Computed values

We ran WC on SrP [P63/mmc, No. 194] (initial structure: wurtzite) and found that its ΔE_f is -0.53 eV/atom. We ran PBEsol on TaNiAgAl [F-43m, No. 216] and found that its ΔE_f is -0.01 eV/atom. We ran AM05 on Sc4PtAg3 [P4/mmm, No. 123] (remark: doubtful: it includes the strain energy of another functional's geometry) and found that its ΔE_f is -0.52 eV/atom. We ran MACE-MPA-0 (machine-learned potential) on Pt2Ni3Ge4 [P3m1, No. 156] and found that its ΔE_f is -0.35 eV/atom. We ran PET-OMAD-S (machine-learned potential) on Pt6GeSi2 [Fmmm, No. 69] and found that its ΔE_f is -0.62 eV/atom. When ordered ZrS1.5Se0.5 [C2/m, No. 12] is calculated with PET-MAD-S 1.6+D3(BJ) (machine-learned potential), the ΔE_f is -1.81 eV/atom. When V5CoSi2 [P-4m2, No. 115] is calculated with PBEsol, the ΔE_f is -0.55 eV/atom. When Sr3WSe6 [C2/m] is calculated with PBEsol, the ΔE_f is -1.10 eV/atom. We ran r²SCAN on NiMn2TiO6 [R3] and found that its ΔE_f is -2.27 eV/atom. We ran r²SCAN on MgZnAl4O8 [Amm2, No. 38] and found that its ΔE_f is -3.00 eV/atom. We ran MACE-MPA-0 (machine-learned potential) on Pt5Pd2Zn [I4/mmm, No. 139] and found that its ΔE_f is -0.19 eV/atom. When Ta5Ni [Cmmm, No. 65] is calculated with PET-OMat-S (machine-learned potential), the ΔE_f is -0.03 eV/atom. We ran SOGGA11 on Sr2Cu6Sn [C2/m, No. 12] and found that its ΔE_f is -0.11 eV/atom. When CrTa4NbC6 [P2/m, No. 10] is calculated with r²SCAN, the ΔE_f is -0.60 eV/atom. When Rb2ZnGeSe4 [P42/mcm] is calculated with PBEsol+D3(BJ) (remark: doubtful: it includes the strain energy of another functional's geometry), the ΔE_f is -0.68 eV/atom. When UPd2Al3 [P6/mmm] is calculated with HSE06 (remark: not the ground state; doubtful: it includes the strain energy of another functional's geometry), the ΔE_f is -0.89 eV/atom. We ran PBEsol on NpC6 [P4/mmm] (remark: not the ground state) and found that its ΔE_f is 2.02 eV/atom. We ran SevenNet-l3i5+D3(BJ) (machine-learned potential) on Mg3SiS2F6 [P-3m1, No. 164] and found that its ΔE_f is -2.53 eV/atom. When NaZnBiSb [I4/mmm, No. 139] is calculated with HSE06, the ΔE_f is -0.17 eV/atom. We ran r²SCAN on TaNb2TiCo8 [P3m1] (remark: doubtful) and found that its ΔE_f is -0.13 eV/atom. We ran PBEsol on HfFe6Ge4Si2 [P6/mmm] (remark: doubtful) and found that its ΔE_f is -0.44 eV/atom. We ran LDA on Fe2CrCSn [P4/mmm, No. 123] (remark: doubtful: it includes the strain energy of another functional's geometry) and found that its ΔE_f is 0.02 eV/atom. When Na2CaBr4 [I4/mmm, No. 139] is calculated with r²SCAN, the ΔE_f is -1.96 eV/atom. We ran PBEsol on BaSn2Te3 [P-3m1, No. 164] (P3m1 site ordering, fraction of unlike pairs = 33%) and found that its ΔE_f is -0.74 eV/atom. We ran LDA on Na2HI [P4/mmm] and found that its ΔE_f is -0.79 eV/atom. When HfZrNbSb [I4/mmm, No. 139] is calculated with r²SCAN, the ΔE_f is -0.42 eV/atom. When Au6Cu5 [Immm, No. 71] is calculated with r²SCAN, the ΔE_f is -0.03 eV/atom. We ran LDA on Ir4Zn3In3 [P2/m] (remark: doubtful: it includes the strain energy of another functional's geometry) and found that its ΔE_f is -0.05 eV/atom. We ran optB86b-vdW on BaMn2Sn2 [I4/mmm, No. 139] (remark: doubtful: it includes the strain energy of another functional's geometry) and found that its ΔE_f is -0.17 eV/atom. We ran BEEF-vdW on Ni4AuSn5 [P4/mmm] (remark: doubtful: it includes the strain energy of another functional's geometry) and found that its ΔE_f is 0.04 eV/atom. When TiV2TaSi4 [Pmm2, No. 25] is calculated with BEEF-vdW (remark: doubtful: it includes the strain energy of another functional's geometry), the ΔE_f is -0.33 eV/atom. When Ti4NbC3N2 [R-3m, No. 166] is calculated with r²SCAN, the ΔE_f is -1.38 eV/atom.